First-principles data

When tetragonal perovskite PbTiO3 ((100)-plane biaxial strain: -0.75%) is calculated with GW (G0W0 from PBE), the computed min. direct gap is 3.894 eV.
When WMo3Se2Te6 in P3m1 ((0001)-plane biaxial strain: +2.4%) is calculated with HSE06@PBE (remark: doubtful: the step to a band edge, which was taken from another method's bands, may not hold here), the computed min. direct gap is 0.678 eV.
We ran HSE on Mg2SnSiAs4 in I-4 ((110)-plane biaxial strain: -3%) and found that its computed min. direct gap is 1.808 eV.
We ran GGA-PBEsol on a sheet of WAsBr and found that its computed min. direct gap is 0.883 eV.